DFT results

Calculations on Cd3Zn8 (No. 12) with HISS yield a calculated E_g of 0.00 eV.
Calculations on Ta3MoC4 (No. 139) with r²SCAN+SOC yield a calculated E_g of 0.00 eV.
With HSE06, we obtain for Ga4Al3InAs6Sb2 (No. 8) a calculated E_g of 0.96 eV.
With PBEsol, we obtain for VPd6Au2 (C2/m) (+1.5% shear strain between [001] and [010]) a calculated E_g of 0.00 eV.